monoclinic zirconia in P21/c, monoclinic, nearest-neighbor F_i–Cl_O pair, charge +1, spin 1/2, on the O site with 3 Zr at a mean 2.09 Å, about C1 symmetry, nucleus: Zr with 7 O at 2.04 to 2.36 Å and 1 Cl at 2.92 Å, 2.18 Å from the atom with the most spin
functional: PBEsol on HSE06 geometries
remark: this charge is never the stable one; the isotropic part lacks core polarization
axial ⁹¹Zr hyperfine coupling b (A∥ = a + 2b): 0.37 MHz